Calculated properties

Within DFT-HSE06, a HfCoSi3(010) slab (Cmmm) (10.2-Å-thick slab) is found to have a computed bandgap energy of 0.00 eV.